compound & system & method & remark & trap energy ET − EV for the +1/0 transition, with EV of 4H-SiC [eV] & ε(+1/0) relative to the conduction band minimum of 4H-SiC, measured downward [eV] & (+1/0) charge transition level above the VBM of amorphous SiO₂ [eV] & CTL (+1/0) depth below the a-SiO₂ CBM [eV] \\
\hline
an O vacancy near the interface of SiO2 on 4H-SiC(1-100) & 3.2 Å into the amorphous SiO2 from interface 2, at a site bonded to 2 Si & HSE06 & one site in one model; one charge is only metastable; this method missed its lab check & -0.48 & 3.61 & 1.94 & 5.54 \\